First-principles data

| Crystal | Case | Theory | Mean C–Si distance (defect C to 2 Si neighbours) [Å] |
|---|---|---|---|
| low quartz (silicon dioxide) | defect pair of substitutional Ge on the Si site and substitutional C on the O site (GeSi–CO), charge state -2, C1 symmetry | PBEsol at r²SCAN's lattice | 1.774 |